When CaAlTeO6 (P-31c) is calculated with r²SCAN, the ΔHf is -2.11 eV atom⁻¹.
When triclinic C₂₂H₄₂N₄NiO₆ (P1̄) is calculated with r²SCAN+rVV10, the ΔHf is -0.34 eV atom⁻¹.
When Zn5Al (P4/mmm) is calculated with r²SCAN, the ΔHf is 0.03 eV atom⁻¹.
We ran r²SCAN on CaTiGeO5 (C2/c) and found that its ΔHf is -2.86 eV atom⁻¹.
We ran r²SCAN on La4AgAl (P4/mmm) and found that its ΔHf is -0.22 eV atom⁻¹.
When hexagonal NbS₂ (P6₃/mmc) is calculated with r²SCAN+rVV10, the ΔHf is -1.21 eV atom⁻¹. As measured, NbS2 (phase not stated) has a formation enthalpy of -356 kJ/mol (298.15 K).
We ran r²SCAN on tetragonal MgCuGe (I4/mmm) and found that its ΔHf is -0.16 eV atom⁻¹.
We ran r²SCAN on orthorhombic Rb₂ZnSi₂O₆ (C222₁) and found that its ΔHf is -2.57 eV atom⁻¹.
When trigonal AgHgPaBr₆ (P3̄1c) is calculated with r²SCAN+rVV10, the ΔHf is -1.08 eV atom⁻¹.
We ran r²SCAN on FeCo5Ni12 (Cmmm) and found that its ΔHf is -0.03 eV atom⁻¹.
We ran r²SCAN+rVV10 on Ni3GaTe2 (P63/mmc) and found that its ΔHf is -0.31 eV atom⁻¹.
When monoclinic La₄CuNiO₈ (C2/m) is calculated with r²SCAN+U, the ΔHf is -2.98 eV atom⁻¹.